First-principles data

DFT (r2SCAN) predicts that AgPS2 in C2/c has a 4d orbital population per Ag atom (occupied states) of 9.8, a VBM-referenced center of mass of the occupied Ag 4d partial DOS of -3.27 eV, a 3p orbital population per P atom (occupied states) of 2.9, a 3p orbital population per S atom (occupied states) of 4.5 and a VBM-referenced center of mass of the occupied S 3p partial DOS of -3.45 eV.